At the ωB97M-V//ωB97X-D3(BJ) level, the NbF4⁻ + F dissociation channel of isolated NbF5⁻ (remark: not checked against measurements) shows a dissociation energy at 0 K of 5.53 eV.
According to ωB97M-V//ωB97X-D3(BJ), gas-phase cleavage of the parent ion WOF4⁺ into the fragment ion WF4⁺ and atomic O (remark: not checked against measurements) has a dissociation energy at 0 K of 3.10 eV.
At the ωB97M-V//ωB97X-D3(BJ) level, the gas-phase dissociation Zn(OtBu)2⁺ → Zn(OtBu)⁺ + OtBu (remark: not checked against measurements) shows a dissociation energy at 0 K of 2.80 eV.
At the ωB97M-V//ωB97X-D3(BJ) level, the gas-phase dissociation SnMeI⁺ → SnMe⁺ + I (remark: not checked against measurements) shows a dissociation energy at 0 K of 1.16 eV.
At the ωB97M-V//ωB97X-D3(BJ) level, the gas-phase dissociation MoCpCl(CO)2⁻ → MoCl(CO)2 + Cp⁻ (remark: not checked against measurements; a ground state's spin is unsure) shows a dissociation energy at 0 K of 4.31 eV.
At the ωB97M-V//ωB97X-D3(BJ) level, the gas-phase dissociation IrOI⁺ → IrI + O⁺ (remark: not checked against measurements; a ground state's spin is unsure; spin-contaminated) shows a dissociation energy at 0 K of 9.03 eV.
According to ωB97M-V//ωB97X-D3(BJ), the O⁻ + PO dissociation channel of isolated PO2⁻ (remark: not checked against measurements) has a dissociation energy at 0 K of 7.07 eV.
At the ωB97M-V//ωB97X-D3(BJ) level, the MoF2⁺ + NH2 dissociation channel of isolated MoF2(NH2)⁺ (remark: not checked against measurements) shows a dissociation energy at 0 K of 4.00 eV.
At the ωB97M-V//ωB97X-D3(BJ) level, the gas-phase dissociation MoCpMe2⁻ → MoMe2⁻ + Cp (remark: not checked against measurements; a ground state's spin is unsure) shows a dissociation energy at 0 K of 3.68 eV.
According to ωB97M-V//ωB97X-D3(BJ), the gas-phase dissociation MnMe(CO)3⁻ → Mn(CO)3 + CH3⁻ (remark: not checked against measurements; the double hybrid and the other functionals disagree) has a dissociation energy at 0 K of 3.59 eV.
At the ωB97M-V//ωB97X-D3(BJ) level, the gas-phase dissociation Hf(OtBu)4⁺ → Hf(OtBu)3⁺ + OtBu (remark: not checked against measurements) shows a dissociation energy at 0 K of 2.34 eV.
According to ωB97M-V//ωB97X-D3(BJ), the gas-phase dissociation B(allyl)Cl2⁺ → BCl2 + allyl⁺ (remark: not checked against measurements) has a dissociation energy at 0 K of 2.61 eV.
At the ωB97M-V//ωB97X-D3(BJ) level, the gas-phase dissociation SnH2Me2⁻ → SnH2Me + CH3⁻ (remark: not checked against measurements; the ion is at best metastable) shows a dissociation energy at 0 K of 2.16 eV.
At the ωB97M-V//ωB97X-D3(BJ) level, the gas-phase dissociation AsHMe2⁺ → AsMe2 + H⁺ (remark: not checked against measurements) shows a dissociation energy at 0 K of 8.09 eV.
According to ωB97M-V//ωB97X-D3(BJ), the gas-phase dissociation Ru(allyl)Cl(CO)3⁻ (rearranged) → RuCl(CO)3 + allyl⁻ (remark: not checked against measurements) has a dissociation energy at 0 K of 3.12 eV.
According to ωB97M-V//ωB97X-D3(BJ), the gas-phase dissociation SiH2(NCMe)⁺ → SiH2 + MeCN⁺ (NCMe: acetonitrile) (remark: not checked against measurements) has a dissociation energy at 0 K of 5.94 eV.